Simulation summary

crystal & space group & theory & result \\
\hline
SrGa2Si2O8 & P21/c & r2SCAN & CBM effective mass 0.47 mₑ \\
C₄H₄BrCuO₄PS & P2₁/c, No. 14 & HSE06 & max. abs. magnetic moment per Cu atom (within atomic spheres) 0.77 μ_B \\
BaCaZnO₃ & Cmcm, No. 63 & r2SCAN & principal EFG component Vzz at the Ba site -3.91 ×10²¹ V/m²; electric field gradient asymmetry η at the barium nucleus 0.27; magnitude of the Ba quadrupole coupling constant 22.3 MHz; highest ν_NQR(Ba) 11.3 MHz; principal EFG component Vzz at the Ca site 1.75 ×10²¹ V/m²; electric field gradient asymmetry η at the calcium nucleus 0.60 \\
YbPt₂Si & Pnma, No. 62 & r2SCAN & reflectance (λ = 450 nm) 47 %; reflectance (λ = 550 nm) 49 %; reflectance (λ = 633 nm) 50 %; reflectance (λ = 650 nm) 50 % \\
CaIrSiN & P4/nmm, No. 129 & r2SCAN & reflectance (λ = 450 nm) 24 %; reflectance (λ = 550 nm) 39 %; reflectance (λ = 633 nm) 44 %; reflectance (λ = 650 nm) 45 % \\
Ba₅Ru₃O₁₂ & Pnma, No. 62 & r2SCAN & crystal density 6.18 g cm⁻³ \\
BaAgCuF₆ & P312, No. 149 & r2SCAN & valence band effective density of states Nv at room temperature 2.1e+21 cm⁻³; spacing between the uppermost valence band and the next one of like spin 0.00 eV; separation of the valence-band edges of the two spin channels 0.18 eV \\
LaU2O7 & P21/m & r2SCAN+U & average Bader volume of La 17.3 Å3; average Bader volume of U 14.4 Å3; average Bader volume of O 12.9 Å3 \\